Computed values

La3Mn2Co7Ga6 in Cmmm, orthorhombic by PBE => highest spin moment of any atom 2.830 Bohr magnetons
GdSiNO2 in P6_3/mcm, hexagonal by PBE+U => highest spin moment of any atom 6.850 Bohr magnetons
MnCl2 in C2/m, monoclinic by HSE06 => highest spin moment of any atom 4.480 Bohr magnetons
MoVSe4 in P-6m2, hexagonal, -2.25% biaxial strain in the (0001) plane, other dimensions held by rev-vdW-DF2 => highest spin moment of any atom 0.676 Bohr magnetons, strain energy 13.70 meV/atom, average of the two in-plane principal stresses (tension taken as positive) -4.933 GPa
Sr2RuPbO6 in P4/mmm, tetragonal, on the lattice of Ba2RuPbO6 by PBEsol => highest spin moment of any atom 1.939 Bohr magnetons
Gd4CuCoO8 in Cmmm, orthorhombic by PBE+U => highest spin moment of any atom 6.850 Bohr magnetons
NaCrF4 in P2_1/c, monoclinic by r²SCAN => highest spin moment of any atom 2.850 Bohr magnetons
In2MnSnTe4 in I-42m by HSE06 => highest spin moment of any atom 4.404 Bohr magnetons
KCo4F13 in I-4, tetragonal by r²SCAN => highest spin moment of any atom 3.150 Bohr magnetons
CsTl2FeF5 in P4/mbm, tetragonal by PBE+U => highest spin moment of any atom 3.770 Bohr magnetons
glaserite-type K3LuV2O8 by PBE+U => highest spin moment of any atom 0.000 Bohr magnetons
V3Se4S2, ultrathin sheet, on the lattice of Sn3Se4S2 by PBEsol => highest spin moment of any atom 1.444 Bohr magnetons
orthorhombic LuCrO3 by r²SCAN (remark: not the ground state) => highest spin moment of any atom 2.419 Bohr magnetons [expt.: ordered moment 2.51 μB (for Cr, 4.2 K)]
Li2MnMo3O8 in P6_3mc, hexagonal by PBEsol => highest spin moment of any atom 4.417 Bohr magnetons
WVS3Se in P3m1, on the lattice of WMoS3Se by HSE06 => highest spin moment of any atom 1.103 Bohr magnetons
ZrVS4 in P-6m2, hexagonal, on the lattice of ZrMoS4 by LDA => highest spin moment of any atom 0.420 Bohr magnetons